Computed values

| Crystal | Symmetry | Functional | Percentage change in lattice constant a for a volume change of 1% | Relative change in lattice constant b (%) for a volume expansion of 1% | Percentage change in lattice constant c for a volume change of 1% |
|---|---|---|---|---|---|
| VCa5O6 | C2/m, monoclinic | r²SCAN+U | 0.33 | 0.34 | 0.33 |